r2SCAN+U+rVV10 predicts that InVI₃ (indium vanadium iodide) (Pnma) has a formation energy of -0.59 eV per atom.
r2SCAN+rVV10 predicts that the V-Al-Bi compound V₃AlBi (I4/mmm) has a formation energy of -0.04 eV per atom.
r2SCAN predicts that YCr₂Se₄ (yttrium chromium selenide) (I4₁/amd) has a formation energy of -1.17 eV per atom.
r2SCAN+rVV10 gives NiHfSe4 (P-3m1) a formation energy of -0.90 eV per atom.
r2SCAN predicts that Sc₃Fe₂CoGe₃ (scandium iron cobalt germanide) (Pnma) has a volume of 16.1 Å³ per atom.
r2SCAN predicts that the (210) face of Cr₂P (chromium phosphide) (Pnma) has a surface energy of 1.37 J/m².
r2SCAN gives the La-Ru-Sn compound La₃RuSn (Pnma) (remark: the crystal is unstable) an energy given off on taking up H2 of 1.75 eV per molecule.
r2SCAN+rVV10 gives RuV2O7 (C2/c) a volume of 10.1 Å³ per atom.
r2SCAN predicts that Fe3Co4Al (P4/mbm) has a density of 7.80 g/cm³, an energy above competing phases of 9 meV/atom, a cohesive energy of 4.86 eV/atom and a states at Fermi level of 0.16 per eV per atom.
r2SCAN+rVV10 predicts that the Fr-Sr-Ca-Bi compound Fr₄Sr₃CaBi₄ (P4̄2m) has a density of 5.75 g/cm³ and an energy above competing phases of 4 meV/atom.
r2SCAN gives Ag₅Au₃Si₂ (silver gold silicide) (P4/mmm) a net magnetic moment of 0.00 μB per atom.
r2SCAN+U+rVV10 predicts that Cr₂SnO₅ (chromium tin oxide) (C2/c) has a largest atomic moment of 2.34 μB, a magnetisation of 0.00 T and a lead of parallel spins over the best other order of -33 meV per magnetic atom.
r2SCAN gives GaGe₁₄Sb (F4̄3m) a density of 5.31 g/cm³, an energy above competing phases of 45 meV/atom, a cohesive energy of 3.71 eV/atom and a states at Fermi level of 0.01 per eV per atom.
r2SCAN+U gives MnInF₅ (manganese indium fluoride) (Pbam) a bulk modulus of 73 GPa.
r2SCAN predicts that the La-Al compound La₅Al₁₂ (C2/m) has a bulk modulus of 62 GPa.
r2SCAN predicts that LaSc₃InN₅ (lanthanum scandium indium nitride) (C2/m) has a volume of 12.9 Å³ per atom.
PBEsol gives BaNiC₂ (barium nickel carbide) (P4/mmm) a density of 4.45 g/cm³, an energy above competing phases of 134 meV/atom and a states at Fermi level of 0.14 per eV per atom.
r2SCAN predicts that ZrNb₅C₆ (zirconium niobium carbide) (C2/m) has a calculated band gap of 0.00 eV.
r2SCAN gives spinel Cr₂CoO₄ a density of 5.24 g/cm³, an energy above competing phases of -42 meV/atom and a cohesive energy of 5.42 eV/atom. Experimentally, Cr2CoO4 (Fd-3m) has a density of 5.14 g/cm³ (cubic).
r2SCAN predicts that Mo₃BN₅ (Cm) has a largest atomic moment of 0.60 μB, a magnetisation of 0.03 T, a size of the spin polarisation at Fermi level of 53 % and a lead of parallel spins over the best other order of -11 meV per magnetic atom.
r2SCAN predicts that the (011) surface of HfTi2Mn8Zn (Cm) has a surface energy of 1.86 J/m².
r2SCAN gives CuGaSi₂ (copper gallium silicide) (I4/mmm) a net magnetic moment of 0.00 μB per atom.
r2SCAN+U predicts that CoNiGeO₄ (Imma) has a bulk modulus of 202 GPa.
HSE06 gives Zr₂GaMn₂YN₆ (Cm) a calculated least direct gap of 3.15 eV.
HSE06 predicts that Mn₂ZnNa₈O₃F₈ (P3m1) has a calculated least direct gap of 1.97 eV, a density of 3.34 g/cm³ and an energy above competing phases of 26 meV/atom.
r2SCAN+rVV10 predicts that Bi2IrO6 (Pbca) (remark: the magnetic order is undecided) has a net magnetic moment of 0.13 μB per atom.
r2SCAN+rVV10 predicts that InSbSiSe₅ (P2₁/c) has a net magnetic moment of 0.00 μB per atom.
r2SCAN+rVV10 gives InGa3Se6 (P1) a volume of 25.8 Å³ per atom.
r2SCAN gives Fe₃N₂S (Cc) a volume of 13.1 Å³ per atom.
r2SCAN predicts that ZnAlN (P3m1) has a net magnetic moment of 0.00 μB per atom.
r2SCAN+rVV10 predicts that MgTe (Pm-3n) has a bulk modulus of 30 GPa.
r2SCAN predicts that BaCrHfO6 (Pc) has a density of 6.10 g/cm³, an energy above competing phases of 70 meV/atom and a cohesive energy of 6.13 eV/atom.